Simulation summary

r²SCAN+rVV10 predicts that monoclinic Rh2BaSb2 in C2/c, No. 15 has a ΔEf of -0.81 eV atom⁻¹.